{"formula": "TiTaGe2", "sg": "Amm2", "case": "(010) surface, 8.9 Å film", "xc": "DFT (LDA)", "surface energy [J/m2]": 1.94}
{"formula": "cubic BaSnO3", "sg": "Pm-3m", "experimental value": "a = 4.101 Å (cubic perovskite, powder, X-ray diffraction), density = 7.238 g/cm³", "xc": "DFT-PBEsol", "lattice constant a [Å]": 4.135, "density [g/cm³]": 7.141, "mean distance to the nearest neighbour [Å]": 2.239, "mean distance from Sn to its 6 nearest neighbours [Å]": 2.067}